According to rVV10, C12H14Cl2P2O8 (P-1) has an energy of formation of -0.09 eV per atom.
According to PET-MAD-S 1.6 (machine-learned potential), chalcopyrite As2CdGe (I-42d, no. 122) has an energy of formation of -0.15 eV per atom. Experiment gives it a formation enthalpy of -64.8 kJ/mol.
According to DFT (r2SCAN), CoLiN (Pmn21, no. 31) (+3% (010) biaxial strain) has a lattice constant a of 2.858 Å, a lattice constant b of 4.651 Å, a lattice constant c of 4.357 Å, a density of 4.580 g/cm³, a mean distance to the nearest neighbour of 1.888 Å and a shortest distance from Li to its first shell of neighbours of 2.008 Å.
According to M06-SX, CuPd2Ta (P4/mmm, no. 123) has a density of states within about 0.2 eV of the Fermi level of 0.312 states/eV per atom and a mean Fermi velocity of 9.022 10⁵ m/s.
At the PET-MAD-S 1.6 (machine-learned potential) level, Cd5Hg2Te7 (R3m) shows an energy of formation of -0.48 eV per atom.
At the PBEsol+DMFT level, Ga2MgRh4Zn (P4/mmm, no. 123) (P4/mmm ordering, 67% unlike pairs) shows a calculated band gap of 0.00 eV.
At the MACE-MPA-0 (machine-learned potential) level, Ga3Ru7 (C2/m, no. 12) (remark: without LO-TO splitting) shows a top optical phonon of 219 cm⁻¹.
According to rev-vdW-DF2, C6H14N8NiO2 (P21/c) (remark: doubtful) has a hole mass (harmonic mean over directions) of 8.189 m_e.
According to DFT (r2SCAN), Au2Ni (I4/mmm, no. 139) has a density of states within about 0.4 eV of the Fermi level of 1.151 states/eV per atom.
According to PET-MAD-S 1.6 (machine-learned potential), Au3Nb2 (I4/mmm, no. 139) has a volume of 17.5 Å³ per atom.
According to TASK, Pb3STe3Zn (R3m, no. 160) (constrained to the Hg3ZnSTe3 lattice) has a calculated band gap of 0.00 eV.
At the PET-OMat-S (machine-learned potential) level, Ca3GeNi7Si (R-3m, no. 166) (R-3m ordering, 100% unlike pairs) shows a shear modulus (Hill average) of 49.64 GPa, a Young's modulus (Hill average) of 127.0 GPa, a highest zone-centre vibration of the computed cell of 392.0 cm⁻¹, an energy relative to the R3m order of 0.099 meV/atom, a Poisson's ratio (Hill average) of 0.279 and a longitudinal speed of sound in a polycrystal of 5.299 km/s.
According to rMS-RPBEl, Co5Ta2W (Pmmm, no. 47) (at 12 GPa) has a density of states within about 0.2 eV of the Fermi level of 0.818 states/eV per atom.
According to hybrid DFT (HSE06), CaFeO2 (P4/mmm) has a density of states within about 0.2 eV of the Fermi level of 0.021 states/eV per atom, a spin polarisation near the Fermi level of 20.49 % and a largest spin moment on one atom of 3.648 μB.
At the EV93 level, HOScSe (P21/m, no. 11) shows a mean electronic relative permittivity of 6.657 and a long-wavelength refractive index (mean over directions) of 2.580.
At the DFT-PBEsol level, Co3GeSi (Cmcm) (-2.4% biaxial strain in the (001) plane, other dimensions held) shows a net moment of 0.24 μB per atom.